| Compound | Symmetry | Functional | Result | experiment |
|---|---|---|---|---|
| HgLi2 | P6/mmm | r²SCAN | ΔEf -0.28 eV atom⁻¹ | - |
| Cd4PdMg5Si10P20 | I-4 | r²SCAN | crystallographic density Dx 3.16 g/cm3; decomposition energy (negative if stable) 25 meV/atom; energy of cohesion 3.68 eV atom⁻¹ | - |
| CdTe | P6_422 | HSE06 | theoretical direct gap Eg^dir 1.08 eV | CdTe (F-43m): band gap = 1.44 eV (298 K) |
| Sc3CaO5 | Cmcm | r²SCAN | net magnetization 0.00 μB per atom | - |